With HSE06 hybrid DFT, we obtain for orthorhombic ZnTiN2 (zinc titanium nitride) (Pna21, orthorhombic) a computed band gap of 3.56 eV.
With r2SCAN meta-GGA, we obtain for Y3Ag (Pnma) a computed band gap of 0.00 eV.
With HSE06 hybrid DFT, we obtain for orthorhombic Na2HoMoO4(AsO4) (Ibca, orthorhombic) (remark: 4f levels left out) a computed band gap of 5.79 eV.
Calculations on monoclinic As2TeSe2 (C2/m, monoclinic) with an optimally tuned hybrid with spin-orbit coupling yield a computed band gap of 1.00 eV. In experiments on As2TeSe2 (amorphous), the optical gap is 1.0 eV (298 K, glass; edge at 15% transmission, 0.178 cm thick (absorption about 8 cm-1), optical transmission).
With r2SCAN meta-GGA, we obtain for tetragonal tantalum nickel germanide (Ta4NiGe) (P4/mcc, tetragonal) a computed band gap of 0.00 eV.
With r²SCAN+rVV10, we obtain for rhombohedral lanthanum silver oxide (LaAgO3) (R-3c, rhombohedral) a computed band gap of 0.00 eV.
With HSE06 hybrid DFT, we obtain for tetragonal LaBiOSe2 (P4/nmm, tetragonal) a computed band gap of 1.02 eV.
With r2SCAN meta-GGA, we obtain for monoclinic zinc scandium sulfide (ZnSc6S4) (C2/m, monoclinic) a computed band gap of 0.00 eV.
Calculations on Bi16Ti15RuO56 (P-1) with HSE06 hybrid DFT yield a computed band gap of 2.14 eV.
With r2SCAN meta-GGA, we obtain for Na5GaGe2 (P21/m) a computed band gap of 0.45 eV.
With HSE06 hybrid DFT, we obtain for triclinic NiV2O6 (nickel(II) metavanadate) (P-1, triclinic) a computed band gap of 3.57 eV.
With HSE06+D3, we obtain for Mg2Te3O8 (C2/c) a computed band gap of 4.72 eV.
Calculations on orthorhombic NaMnAsO4 (Pnma, orthorhombic) with r²SCAN+rVV10 yield a computed band gap of 1.80 eV.
With r2SCAN meta-GGA, we obtain for rhombohedral CrGeO2 (R-3m, rhombohedral) a computed band gap of 0.00 eV.
With HSE06 hybrid DFT, we obtain for CuGa5Se8 (P-42m) a computed band gap of 1.47 eV.
With r2SCAN meta-GGA, we obtain for orthorhombic Sm-Co-Ga compound SmCoGa4 (Cmcm, orthorhombic) (remark: 4f levels left out) a computed band gap of 0.00 eV.
With HSE06 hybrid DFT, we obtain for triclinic ordered Ba0.75Sr0.25Si2O2N2 (P1, triclinic) a computed band gap of 5.60 eV.
Calculations on Ag2ZnGeSe2S2 (C2) with HSE06 hybrid DFT yield a computed band gap of 1.30 eV.
With r2SCAN meta-GGA, we obtain for CeThSi4 (I-4m2) a computed band gap of 0.00 eV.
Calculations on monoclinic MgSn7(SCN)8F8 (Cm, monoclinic) with HSE06+D3 yield a computed band gap of 3.67 eV.
With G0W0 with spin-orbit coupling, we obtain for orthorhombic SiTe (silicon monotelluride) (Cmc21, orthorhombic) a computed band gap of 1.17 eV. In experiments on SiTe (amorphous), the optical gap is 1.24 eV (mobility edge to mobility edge transition, pump-probe reflectivity).
Calculations on monoclinic Ge2SiSe6 (C2/c, monoclinic) with HSE06 hybrid DFT yield a computed band gap of 1.99 eV.
Calculations on hexagonal yttrium niobium nitride (YNbN2) (P63/mmc, hexagonal) with r²SCANh yield a computed band gap of 0.44 eV.
With HSE06 hybrid DFT, we obtain for monoclinic LiAl2Te3I (Cm, monoclinic) a computed band gap of 2.69 eV.
With HSE06 hybrid DFT, we obtain for monoclinic sodium zirconium telluride (Na2ZrTe3) (C2/m, monoclinic) a computed band gap of 1.28 eV.
With G0W0 with spin-orbit coupling, we obtain for Cs3GaSe3 (P21/c) a computed band gap of 3.96 eV.
With HSE06 with spin-orbit coupling, we obtain for AgIn2AsSe2 (I-4m2) a computed band gap of 0.45 eV.
With HSE06 hybrid DFT, we obtain for monoclinic niobium tungsten oxide (Nb12WO33) (C2, monoclinic) a computed band gap of 3.44 eV.
Calculations on trigonal GST-225 with HSE06+D3 yield a computed band gap of 0.00 eV. Experiment gives it an optical gap of 0.5 eV (hexagonal).
Calculations on triclinic cadmium zinc technetium telluride (Cd8Zn3TcTe12) (P1, triclinic) with HSE06 hybrid DFT yield a computed band gap of 1.56 eV.
Calculations on wurtzite magnesium telluride with G0W0 with spin-orbit coupling yield a computed band gap of 3.88 eV. In experiments on it, the band gap is 3.49 eV (β, wurtzite, direct).
With HSE06 hybrid DFT, we obtain for orthorhombic barium titanium oxide (Ba4Ti3O10) (Cmce, orthorhombic) a computed band gap of 4.18 eV.